DFT results

crystal	space group	functional	result
SrSnN2	No. 166	DFT (r2SCAN)	density ρ 6.74 g/cm³; energy above the convex hull of competing phases 81 meV atom⁻¹; cohesive energy (E_coh) 4.07 eV atom⁻¹
Ba2PtPb	No. 63	DFT (PBE)	density ρ 7.88 g/cm³; cohesive energy (E_coh) 3.61 eV atom⁻¹; N(E_F) 0.52 per eV per atom
Ba3CaMg2Ge3	No. 11	DFT (PBE)	density ρ 4.31 g/cm³; energy above the convex hull of competing phases 24 meV atom⁻¹; cohesive energy (E_coh) 2.96 eV atom⁻¹; N(E_F) 0.061 per eV per atom
magnesium diazide (Mg(N3)2)	No. 10	DFT (r2SCAN)	density ρ 1.68 g/cm³; energy above the convex hull of competing phases 287 meV atom⁻¹; cohesive energy (E_coh) 4.29 eV atom⁻¹
LiMnSb	F-43m	r2SCAN+rVV10	density ρ 4.77 g/cm³; energy above the convex hull of competing phases 174 meV atom⁻¹; cohesive energy (E_coh) 2.95 eV atom⁻¹
Ba2Fe2OSe2F2	I4/mmm	DFT (r2SCAN)	density ρ 5.78 g/cm³
LiSnN	No. 156	vdW-DF-cx	density ρ 5.17 g/cm³; energy above the convex hull of competing phases 18 meV atom⁻¹
Mn3ReN4	No. 215	DFT (r2SCAN)	density ρ 7.02 g/cm³; cohesive energy (E_coh) 4.97 eV atom⁻¹; N(E_F) 0.277 per eV per atom